Computed values

1. vacuum-separated HfO2 (110) slab containing 4 cation planes and constructed from the tetragonal structure (space group P42/nmc), Miller indices referred to a 3.6 × 3.6 × 5.2 Å cell, 2 H2O adsorbed per 26 Å² surface cell on each side: r2SCAN on r2SCAN+rVV10 geometries (remark: the same calculation in r2SCAN+rVV10 missed its lab check; the bare film was held to its symmetry) [E(slab + n H2O) − E(bare slab) − n E(H2O)]/n -2.047 eV
2. surface reaction CH3CH2C(O)CCCHCHC_ads → CH3CH2C(C)O_ads + CCHCHC_ads over Mo(321): rev-vdW-DF2 (remark: not checked against measurements) reaction energy relative to isolated adsorbed species, without coadsorbate interactions -0.52 eV
3. reaction Al(CH3CH(CH2)CH3)(N(CH3)2)* → Al(N(CH3)2)* + CH3CH(CH2)CH3* on Al-terminated Al3Ta(110): rev-vdW-DF2 Al–C distance in the transition state, breaking bond 2.96 angstrom, magnitude of the TS imaginary frequency with the slab atoms held fixed 34 1/cm, total net Bader charge of the adsorbed species in the TS geometry -0.89 e, zero-point energy correction to the forward activation energy -0.03 eV
4. tetragonal (P42/nmc) ZrO2 with Er on 6.25% of the cation sites and compensating vacancies on 1.56% of the O sites, clamped to the polar phase's (111) plane at 0% biaxial strain, in its own lowest orientation, one quasi-random Zr30Er2O63 cell: r2SCAN+rVV10 (remark: this method missed its lab check) average low-frequency dielectric constant at constant strain 40.7, out-of-plane static dielectric constant (constant strain, fourfold axis ~55° from the surface normal) 39.6, smallest principal value of εr^S (static) 20.4, ε2^S (static, ε1^S ≤ ε2^S ≤ ε3^S, principal values) 50.3, largest principal static εr at constant strain 51.4
5. TiI4 on Si-terminated C54 TiSi2(111) with 8.8 preadsorbed Si atoms per nm², surface cell area 1.36 nm²: r2SCAN+rVV10//rev-vdW-DF2 (remark: the same calculation in rev-vdW-DF2 missed its lab check on clean surfaces) chemisorption or physisorption energy (negative if bound) -0.92 eV
6. bare Cu(111), RuO4 adsorbed on a full inhibitor layer of CF3COOH (bound by CF3COOH → C2O2F3* + ½ H2; 6.1 per nm²), 1.48 nm² cell, gas at 10 Pa: transition-state theory on optB88-vdW//r2SCAN+rVV10 (remark: not checked against measurements; it binds more strongly between the inhibitors; rates may be too high at low temperature; with estimated vibrations) log10 of the equilibrium fractional coverage by the intact molecule at 250 °C, ignoring reactions -9.0
7. gas-phase reaction SnCl3Br → SnCl3 + Br: PBE0-D3(BJ) r(Sn-Br), leaving ligand, reactant geometry 2.433 angstrom, Σ(Wiberg-Mayer bond orders) to the leaving ligand 0.91, relaxed force constant of the breaking bond 213 N/m, QTAIM charge of the leaving ligand in the reactant -0.43 e, electronic dissociation energy to unrelaxed fragments 309 kJ/mol
8. 3C-silicon carbide (space group F-43m), substitutional Ta impurity at the C site (TaC), q = +1, Ta relaxed off-site, no electron–phonon scattering, defect density 1e20 cm⁻³: HSE06 (partly with r2SCAN force constants) + T-matrix and Boltzmann transport (remark: the same calculation in r2SCAN missed its lab check on dopants that give free carriers; from a small supercell, whose images affect the defect strongly) average phonon-defect scattering rate at 2 THz due to the mass difference only 3.8 ns⁻¹, average phonon-defect scattering rate at 3 THz due to the mass difference only 47 ns⁻¹, average phonon-defect scattering rate at 4 THz due to the mass difference only 670 ns⁻¹, average phonon-defect scattering rate at 6 THz due to the mass difference only 150 ns⁻¹, average phonon-defect scattering rate at 8 THz due to the mass difference only 68 ns⁻¹, average phonon-defect scattering rate at 12 THz due to the mass difference only 78 ns⁻¹
9. V + As system (two neutral atoms in free space), lowest electronic state found, head-on collision, vs. center-of-mass energy: scalar-relativistic MP2 (remark: not checked against measurements) r_min at 1 eV 1.735 angstrom, r_min at 3 eV 1.648 angstrom, r_min at 10 eV 1.486 angstrom, r_min at 30 eV 1.269 angstrom, r_min at 100 eV 1.010 angstrom, r_min at 300 eV 0.771 angstrom
10. gaseous Ni(OMe), name: methoxonickel: r2SCAN-D4//ωB97X-D3(BJ) (remark: not checked against measurements; a ground state's spin is unsure; not a one-electron transition, so may not be a spectrum's first strong band) anion vertical detachment energy 1.33 eV
11. bond-breaking step that turns adsorbed SiH3N(CH3)2 into adsorbed SiH2N(CH3)2 plus hydrogen adatom on Ni/Si-terminated NiSi(111): r2SCAN+rVV10//rev-vdW-DF2 (remark: the same calculation in rev-vdW-DF2 missed its lab check; the saddle has no imaginary mode on a rigid slab; it probably has a faster way to split; the saddle is mainly another motion than the bond's breaking) energy barrier for the surface reaction from the adsorbed initial state 0.06 eV, ETS − E(gas-phase reactant) -1.33 eV
12. gas-phase reaction TaF4(hmds) → TaF4 + hmds, hmds: bis(trimethylsilyl)amido: a collision-limit estimate on CCSD(T)//PBE0-D3(BJ) (remark: not checked against measurements) common logarithm of an upper bound on the high-pressure-limit rate constant in s⁻¹ at 200 °C -28.2, common logarithm of an upper bound on the high-pressure-limit rate constant in s⁻¹ at 300 °C -19.6, common logarithm of an upper bound on the high-pressure-limit rate constant in s⁻¹ at 400 °C -13.5
13. decomposition of surface-bound CCHCH(O)CHC to surface-bound CCHCHCHC and oxygen adatom on Ir(111): RPBE//rev-vdW-DF2 energy barrier for the surface reaction from the adsorbed initial state 0.51 eV
14. formation of the F⁺ fragment ion from gaseous AsOF2⁺ by neutral loss of AsOF: ωB97M-V//ωB97X-D3(BJ) (remark: not checked against measurements) dissociation energy at 0 K 8.82 eV
15. bare W(110), tetrakis(dimethylamido)hafnium adsorbed on a full inhibitor layer of p-toluidine (bound by toluidine → C7H8N* + ½ H2; 2.0 per nm²), less one molecule per cell,, 1.48 nm² cell: optB88-vdW//r2SCAN+rVV10 (remark: not checked against measurements) non-dissociative adsorption energy (negative if bound) -0.86 eV
16. amorphous Si3N4 with 4.3 F and 4.3 NH per nm², MoCl5 adsorbed, 1.16 nm² cell: transition-state theory on optB88-vdW//r2SCAN+rVV10 (remark: not checked against measurements; one patch of a glass that a learned potential made; the slab has a lower form) activation energy for molecular desorption from the Arrhenius equation at 250 °C 0.91 eV, base-10 logarithm of the rate constant for desorption of the intact molecule in s⁻¹ at 150 °C 6.8, base-10 logarithm of the rate constant for desorption of the intact molecule in s⁻¹ at 250 °C 8.9, base-10 logarithm of the rate constant for desorption of the intact molecule in s⁻¹ at 350 °C 10.3, base-10 logarithm of the rate constant for desorption of the intact molecule in s⁻¹ at 450 °C 11.2
17. Si/Ti co-substituted HfO2 (monoclinic, P21/c) with cation fractions of 3.12% and 3.12%, respectively, stress-free, Hf30SiTiO64 SQS supercell, one configuration: r2SCAN+rVV10 (remark: not checked against measurements) mean electronic dielectric constant 4.60
18. F_O in amorphous In-Ga-Zn-O (In:Ga:Zn = 3:2:1), O position with first-shell In at 2.08, 2.13, 2.27 Å in the undefected host, EF at the CB minimum, (1/2)F2 and (1/2)O2 as energy references: HSE (remark: a learned potential made the glass; not checked against measurements; one site in one model) energy of formation for charge state +1 -1.31 eV, energy of formation for charge state -1 -0.41 eV
19. phosphorus-doped SiGe (F-43m) with a dopant concentration of 2.2×10²⁰ atoms/cm³ (0.926% of the germanium replaced), ordered alloy, periodic dopants in charge state q = 0, undoped lattice parameters from r2SCAN, w/o SOC: TASK on r2SCAN geometries (remark: not checked against measurements) VBM energy of the doped crystal relative to the pristine VBM, after alignment at the host cores -0.019 eV, retained spectral weight at the valence band maximum (VBM) 99 %, P-projected weight of the valence-band edge 0.3 %, energy shift of the bottom of the conduction band on doping, with the cores of the host atoms lined up -0.036 eV, retained spectral weight at the conduction band minimum (CBM) 98 %, P character of the CBM 1.5 %
20. amorphous Ga2O3, O atom (neighbours Ga at 1.78 Å (which has 4 O), Ga at 1.78 Å (3 O); 3.3 Å from the defect) at an O vacancy (charge +1; the missing O was bonded to 4 Ga; nearest metals Ga at 1.7 Å, Ga at 2.1 Å, Ga at 2.2 Å, Ga at 2.3 Å and Ga at 3.3 Å): HSE06 on r2SCAN geometries (remark: not checked against measurements; a learned potential made the glass; this form is never the stable one in HSE06) oxygen-17 isotropic hyperfine coupling (HFC) -25.9 MHz, ¹⁷O hyperfine coupling Axx (smallest-magnitude principal value) -14.7 MHz, ¹⁷O hyperfine coupling Ayy (intermediate-magnitude principal value) -15.6 MHz, principal ¹⁷O hyperfine coupling constant of largest magnitude -47.3 MHz
21. *ScCl3 + *AlI2 → *AlClI2 + *ScCl2 on the mixed Al/Sc-terminated Al3Sc(111) surface: RPBE//rev-vdW-DF2 (remark: the barrier may be too low, as DFT didn't follow the whole path) ΔE‡ from the separately adsorbed reactants 0.68 eV
22. InGaZnO4 quenched into the amorphous state at 3 K ps⁻¹, O atom (neighbours Ga at 1.80 Å (which has 4 O), Zn at 1.93 Å (4 O), In at 2.21 Å (6 O)), defect-free quenched model 2 in its rearranged, lower-energy state, convolved with a 1 eV broadening function, energy axis calibrated on the observed ZnO peak: r2SCAN with half a core hole (remark: not checked against measurements; a learned potential made the glass) σ_peak (O K-edge absorption, 1st of 3 peaks) 1.14 Mb, O K-edge XAS peak cross-section (peak 2 of 3) 0.93 Mb, peak absorption cross section σ_peak at the oxygen K edge (3rd peak out of 3) 0.52 Mb
23. an adlayer of atomic Si on Mo/Si-terminated tetragonal MoSi2(110), 1.25 nm² cell: RPBE//rev-vdW-DF2 (remark: not checked against measurements) average formation energy per adsorbate at a coverage of 0.8 nm⁻², relative to gas-phase SiH4 and H2 -0.25 eV, average formation energy per adsorbate at a coverage of 2.4 nm⁻², relative to gas-phase SiH4 and H2 -0.27 eV, average formation energy per adsorbate at a coverage of 11.2 nm⁻², relative to gas-phase SiH4 and H2 -0.16 eV, average formation energy per adsorbate at a coverage of 13.6 nm⁻², relative to gas-phase SiH4 and H2 -0.15 eV
24. the gas-phase dissociation MgI2⁺ → MgI + I⁺: ωB97M-V//ωB97X-D3(BJ) (remark: not checked against measurements) dissociation energy at 0 K 4.09 eV
25. otherwise clean germanium (001)-(2×1) surface, reaction SiH2* → Si* + H2(g) (elimination from an adsorbed fragment; the group's H leaves with one of its own H atoms) bridging neighbouring atoms of two dimers in one row (Ge and Ge), 2.56 nm² surface cell: HSE06-D3(BJ)//r2SCAN+rVV10 (remark: not checked against measurements) activation energy 1.95 eV, Eb,rev referenced to the adsorbed products 0.89 eV
26. H2O adsorbed on Al-terminated RuAl(100) precovered with 20.5 O per nm², 1.07 nm² cell: RPBE//rev-vdW-DF2 (remark: the same calculation in rev-vdW-DF2 missed its lab check on clean surfaces; the surface itself rearranges; the layer has a lower arrangement that the search missed; may include a further rebuilding of the surface) chemisorption or physisorption energy (negative if bound) -0.68 eV, change in E_ads with respect to the pristine surface (positive = less strongly bound) -0.39 eV
27. conversion of adsorbed CHCHC(CHC)CHC and adsorbed oxygen into adsorbed CCHC(CHC)CHC and adsorbed OH on Co(0001): harmonic transition-state theory on RPBE//rev-vdW-DF2 log10 k_fwd (s⁻¹ per site, unit coverages) at 200 °C 0.8, log10 k_fwd (s⁻¹ per site, unit coverages) at 300 °C 3.0, log10 k_fwd (s⁻¹ per site, unit coverages) at 400 °C 4.5, log10(k_rev/s⁻¹) at 300 °C, per site at unit coverages 5.6
28. SiGe (space group F-43m), Si primary knock-on atom (PKA), 11.9 eV PKA bonded to 4 Ge, 144-atom supercell, 0 K, recoil along [-1 1 0.2], 43° from the direction to a bonded neighbor, impact parameter 0.5 Å relative to the Si atom 3.9 Å ahead, single trajectory: r2SCAN molecular dynamics potential energy increase ΔU with respect to the ideal lattice after 3.75 fs 0.68 eV, potential energy increase ΔU with respect to the ideal lattice after 5.03 fs 1.17 eV, potential energy increase ΔU with respect to the ideal lattice after 7.69 fs 2.45 eV, potential energy increase ΔU with respect to the ideal lattice after 12.07 fs 4.23 eV, potential energy increase ΔU with respect to the ideal lattice after 16.92 fs 4.35 eV, potential energy increase ΔU with respect to the ideal lattice after 25.26 fs 4.41 eV
29. gas-phase dissociation TeH(SMe)⁺ → TeH⁺ + SMe: ωB97M-V//ωB97X-D3(BJ) (remark: not checked against measurements) dissociation energy at 0 K 2.98 eV
30. amorphous Si2N2O, reaction Si-N + NH3 → Si-NH2 + H-N of one molecule with one Si-N bond, at one 1.76 Å bond picked for a low transition state, with the attacked Si bonded to 2 O and 2 N, and the leaving N to 3 Si at angles of 116° and 130° to the bond, before the molecule comes: r2SCAN+rVV10 (remark: a learned potential made the glass) Bader atomic charge Q of the attacked silicon centre 3.20 e, q_Bader(leaving N) -2.32 e
31. gaseous Al(nPr)Cl⁻, singlet, anion of: chloro(propyl)aluminium: ωB97X-D3(BJ) ZPE 2.543 eV
32. gaseous SiF3⁻, singlet, anion of: silicon trifluoride: ωB97X-D3(BJ) Si(center)–F(ligand) distance 1.676 angstrom, bond angle ∠(F–Si–F) 97 °